{"compound": "Ba2LiO2F", "space_group": "R-3m", "method": "PBEsol", "lowest zone-center optical phonon frequency (negative if imaginary) [cm-1]": 40.50, "ε∞ (isotropic average)": 3.170, "mean long-wavelength refractive index": 1.781, "refractive index difference ne − no": -0.189}
{"compound": "antiperovskite Sr3SnO", "space_group": "Pm-3m", "method": "r2SCAN", "G_Hill [GPa]": 39.52, "Hill Young's modulus EH [GPa]": 93.28, "elastic stiffness coefficient c11 [GPa]": 96.67, "elastic stiffness coefficient c12 [GPa]": 24.58, "elastic stiffness coefficient c44 [GPa]": 42.02, "Voigt-Reuss-Hill Poisson ratio ν_VRH": 0.180}
{"compound": "ordered Sn0.75Ge0.25O2", "space_group": "Immm, orthorhombic", "system": "(001) biaxial strain, ε = -0.8%", "method": "PBEsol", "median of the optical transition energies [eV]": 8.615, "strain energy per atom [meV per atom]": 2.886, "mean biaxial stress (tension positive) [GPa]": -4.642}
{"compound": "Pt7Cu", "space_group": "Fm-3m, cubic", "system": "under uniaxial strain of +2% in the [111] direction, other dimensions fixed", "method": "LDA", "mean density of states in a window of roughly ±0.2 eV centred on EF [states/eV per atom]": 1.270}